Compound  Space group  System  Functional  Remark  Result
4H-silicon carbide  -  (Ge$_{Si}$–H$_{i}$) defect complex, k configuration on the Si sublattice, M(q = 0) = 1 μ_B, M(q = -1) = 0 μ_B  DD-r²SCAN  one charge is never the lowest (negative U); the pair isn't bound at some charges; such values missed their lab check  relaxation energy in charge state 0, from the equilibrium geometry of charge state -1 0.65 eV; Huang–Rhys factor on the q = 0 potential energy surface, starting from the q = -1 structure 9.8; effective mode energy in charge state 0, one-dimensional 0/-1 configuration coordinate 62 meV; relaxation energy in charge state -1, from the equilibrium geometry of charge state 0 0.72 eV; Huang–Rhys factor on the q = -1 potential energy surface, starting from the q = 0 structure 10; effective mode energy in charge state -1, one-dimensional 0/-1 configuration coordinate 68 meV
amorphous SiCN:H with a hydrogen content of 21 at.% (simulation cell Si$_{46}$N$_{32}$C$_{26}$H$_{28}$)  -  reaction Si-N + H2 → Si-H + H-N of one molecule with one Si-N bond, at one 1.94 Å bond picked for a low transition state, with the attacked Si bonded to 2 N and 2 C, and the leaving N to 3 Si at angles of 103° and 144° to the bond, with the molecule beside it, before it reacts  r²SCAN+rVV10  the glass is a bond-switching model  distance between the attacked Si and the leaving N 1.93 angstrom; d(Si–H) between the attacked atom and the attacking atom from the molecule 2.63 angstrom; distance of the transferred hydrogen from the incoming molecule's attacking hydrogen 0.74 angstrom; d(N_leaving–H_transferred) 3.31 angstrom
Ge(001)-(2×1), bare except at the reaction site  -  reaction NH2* → NH* + H* (decomposition of an adsorbed fragment; the group's H moves to a surface Ge atom that is three or more bonds from its site, and its N atom bonds to a surface Ge atom that is bonded to its site) at the two atoms of one dimer (Ge-NH2 and Ge-H), in-plane supercell area 2.56 nm²  rev-vdW-DF2//r²SCAN+rVV10  not checked against measurements  reaction energy (ΔE$_{rxn}$) 0.65 eV; reaction energy to the product at the most stable site found 0.53 eV
intermediate of the gas-phase abstraction IrF6 + GeH3 → IrF5 + GeH3F  -  triplet, with both the old and the new bonds, off the path  PBE0-D3(BJ)//ωB97X-D3(BJ)  not checked against measurements; strong spin-orbit coupling is left out  enthalpy at 298 K with respect to the infinitely separated reactants -322.8 kJ mol⁻¹
tetragonal PbZr$_{0.5}$Ti$_{0.5}$O$_{3}$(001) thin film (space group P4mm) with platinum (001) top and bottom electrodes shorted together  -  16 cation planes thick, ending in (Zr,Ti)O2 below and PbO above, ordered alloy, fcc Pt strained to fit the film, abrupt single-domain model, polarized toward the top interface  RPBE on r²SCAN+rVV10 geometries  the same calculation in HSE06 missed its lab check  φ$_{Bn}$ at the interface where P points from the electrode into the film 1.26 eV; electron Schottky barrier height with polarization pointing toward the interface 1.03 eV; hole barrier Φ$_{h}$ at the interface with negative bound polarization charge 1.23 eV; hole Schottky barrier height with polarization pointing toward the interface 1.46 eV
β phase of the c(4×4) reconstruction of clean AlAs(001)  -  reaction P2(g) → P2* (adsorption of a growth species), A$_{cell}$ = 1.28 nm²  HSE06-D3(BJ)//r²SCAN+rVV10  not checked against measurements; a bond of the slab itself opens  E$_{ads}$ (negative = bound) -1.04 eV
reaction Ru(Me-amd)2(CO)2* → Ru(CH3NC(CH3)NCH2)(Me-amd)(CO)2* + H* on Ru(0001) precovered with 13.2 Al per nm²  -  1.59 nm² cell, Me-amd: N,N'-dimethylacetamidinate  RPBE//rev-vdW-DF2  the barrier may be too high, as the path starts above the reactants' lowest state; the surface itself rearranges; the layer rearranges into a higher form than its reference, and a lower one may exist; the search may have missed a lower arrangement of the layer; the reactant is unbound in this method, so this means little  activation energy from the adsorbed reactant 2.40 eV
α-cristobalite SiO$_{2}$(101) with a single-silanol density of 4.9 nm⁻²  -  band of the Si-O stretch of O bonded to Al and Si (mixed with the Al-O stretch of O bonded to Al and Si; one mode per cell) at the reacting site after the step O-SiMe3* + AlCl3 → O-AlCl2* + SiMe3Cl (earlier: SiMe3(NMe2) binds at O-H and loses NMe2 as HNMe2), 1.6 nm² per periodic cell  r²SCAN+rVV10  such values missed their lab check in r2SCAN+rVV10; the product may have lower forms  ν̃_harm 1127 1/cm; harmonic vibrational frequency upon H-to-D isotopic substitution 1128 1/cm
Cu  Fm-3m  adsorbed atomic I on the (111) surface, unreconstructed, with the B step (close-packed, with a triangular microfacet), on the vicinal (332) surface with terraces 11.7 Å wide, one I per 7.6 Å of step, with I at the step, in an fcc hollow, bonded to 2 Cu of the step's edge and 1 Cu of the terrace  r²SCAN+rVV10 on rescaled PBEsol geometries  not checked against measurements  relative energy ΔE with respect to the most favorable terrace site -0.21 eV
monoclinic ZrO2  P21/c  Hf on Zr's site next to La on Zr's site, charge 0, spin 1/2, about C1 symmetry, nucleus: Zr with 7 O at 2.01 to 2.35 Å, 2.12 Å from the atom with the most spin  r²SCAN on HSE06 geometries  a lower, rearranged state exists  C$_{Q}$(⁹¹Zr) -43.2 MHz; N↑ − N↓ in the atom's Voronoi cell -0.013 electrons
Na_i in amorphous Ni$_{60}$Nb$_{40}$  -  inserted into the largest voids, then relaxed, average over sites  r²SCAN  not checked against measurements; a learned potential made the glass  solution energy referenced to bulk Na 2.65 eV; transition-state solution energy for the easiest hop, relative to bulk sodium 4.71 eV
a free-standing (011) film of 8 cation layers cut from non-polar orthorhombic (Pbcn) HfO2  -  indexed on a 4.9 × 5.7 × 5.2 Å cell, with 2 H2O taken up on each face per 38 Å² cell  PBEsol on r²SCAN+rVV10 geometries  not checked against measurements  excess energy over the bulk monoclinic (P21/c) polymorph and free H$_{2}$O molecules at 0 K 230.5 meV per cation; total energy of the corresponding bulk phase relative to the bulk m-phase (P21/c) 133.1 meV per cation
amorphous oxide of Ga and Zn in the atomic ratio 1:1  -  O atom (bonded to 2 Ga and 2 Zn; 3.82 Å from the defect) at interstitial H (charge -1; as a hydroxyl; nearest metals Zn at 2.2 Å, Zn at 2.5 Å, Ga at 2.7 Å, Ga at 2.8 Å and Ga at 3.0 Å)  r²SCAN  such values missed their lab check; a learned potential made the glass; metals trap two of the electrons  C_Q (e²qQ/h) of ¹⁷O 3.44 MHz; electric-field-gradient (EFG) asymmetry η 0.61
α-Al2O3  R-3c  La on Al's site next to Y on Al's site, charge -1, spin 1/2, about C1 symmetry, nucleus: La with 9 O at 2.18 to 3.06 Å, part of the defect, 3.37 Å from the atom with the most spin  r²SCAN on HSE06 geometries  -  N↑ − N↓ in the atom's Voronoi cell 0.244 electrons
Pt/Ti(0001) (single adatom, B step, triangular microfacet)  -  -  transition-state theory on r²SCAN+rVV10 with PBEsol's prefactor  this method missed its lab check on barriers  rate constant k(25 °C) per path for hops along the step's lower edge 2.8e+09 s⁻¹; rate constant k(100 °C) per path for hops along the step's lower edge 9.9e+09 s⁻¹; rate constant k(250 °C) per path for hops along the step's lower edge 4.2e+10 s⁻¹
one H sitting in an O vacancy of amorphous In-W oxide having In:W = 14:1  -  averaged over sites, E$_{F}$ = CBM, ½O$_{2}$ and ½H$_{2}$ references  HSE06 (relaxed in HSE06)  a learned potential made the glass; not checked against measurements; single trapped electrons weren't searched, and may be lower in hybrids; some of its traps are shallow in r2SCAN, and may ionise in a larger cell; at some sites another trap is over 1 eV lower  E$_{form}$, charge state -1 4.93 eV
V3Si  Pm-3n  randomly placed V vacancies, 6.2 per 100 lattice sites, or 8% of the V sites, begun with parallel moments  GGA-PBEsol  -  Fermi-level DOS per atom 1.1 states/(eV atom)
wurtzite AlN  P63mc  Ca on Al's site next to a vacancy of Al, net spin 1 μB at charge -1 and 2 μB at charge -2, in a metastable form at charge -2  HSE  a lower electronic state was found; the pair isn't bound at some charges; such values missed their lab check  relaxation energy in charge state -1, from the equilibrium geometry of charge state -2 1.24 eV; Huang–Rhys factor on the q = -1 potential energy surface, starting from the q = -2 structure 26; effective mode energy in charge state -1, one-dimensional -1/-2 configuration coordinate 43 meV; relaxation energy in charge state -2, from the equilibrium geometry of charge state -1 1.22 eV; Huang–Rhys factor on the q = -2 potential energy surface, starting from the q = -1 structure 24; effective mode energy in charge state -2, one-dimensional -1/-2 configuration coordinate 45 meV
zinc-blende InP  F-43m  S on P's site next to a vacancy of In, charge 0, spin 1, about Cs symmetry, nucleus: P with 4 In at 2.56 to 2.57 Å, 4.07 Å from the atom with the most spin, mean of 2 alike  DD-PBE0 on HSE06 geometries  the ground state is unsure  N↑ − N↓ in the atom's Voronoi cell 0.046 electrons
(100) TiO$_{2}$/GeO$_{2}$ SL (anatase)  -  3 and 1 cation planes in turn, stress-free, space group Pmma, the ideal anatase cell's axes  GGA-PBEsol  the same calculation in PBEsol on the r2SCAN+rVV10 structure missed its lab check  aa component of the electronic dielectric tensor 6.09; high-frequency relative permittivity ε$_{∞}$ in the b direction 6.08; electronic (ion-clamped) permittivity along c 5.77
wurtzite AlN with In on 12.5% of the cation sites and La on 12.5% of the cation sites  -  stress-free, one quasi-random Al36In6La6N48 cell  HSE06 on r²SCAN+rVV10 geometries  this method missed its lab check  calculated energy gap (counting any defect levels) 3.3 eV
C on O's site with added H near the interface of amorphous SiO2 on amorphous InGaZnO4  -  2.2 Å into the amorphous InGaZnO4 from interface 2  TASK  one site in one model; one charge is only metastable; the glass itself may hold the carrier; includes a wider rearrangement of the stack; an unsure charge correction; the same calculation in HSE06 missed its lab check  trap energy E$_{T}$ − E$_{V}$ for the +3/+2 transition, with respect to the a-InGaZnO$_{4}$ valence band 2.54 eV
hexagonal vanadium nitride (VN)  #187  Cd$_{N}$, chemical-potential range limited by precipitation of the pure elements or by vacancies forming spontaneously, without other compounds as competing phases  optB86b-vdW on r²SCAN geometries  not checked against measurements; a structure wasn't relaxed in its final electronic state  heat of solution of bulk cadmium at the V-rich limit 10.27 eV; heat of solution of bulk cadmium at the N-rich limit 13.00 eV
β-Si3N4  P63/m  Ge on Si's site next to Si on N's site, charge +2, spin 1/2, on the N site with 3 Si at a mean 1.74 Å, about Cs symmetry, nucleus: Si with 3 N at 1.72 to 1.75 Å, 2.5 Å from the atom with the most spin, mean of 2 alike  HSE  the isotropic part lacks core polarization  ²⁹Si A-tensor principal component of least magnitude -192 MHz; middle principal silicon-29 HFC value by magnitude -194 MHz; largest-magnitude principal value of the ²⁹Si hyperfine tensor -256 MHz